| formula | method | remark | electron barrier [eV] | hole barrier [eV] |
|---|---|---|---|---|
| CdS(0001) covered by ScAs | r2SCAN with HSE06 band edges | this method failed a lab check: a barrier's change between two contacts on one III–V crystal; this method failed a lab check: a barrier's change between two nitrides or other such compounds on Si or Ge | 0.28 | 1.88 |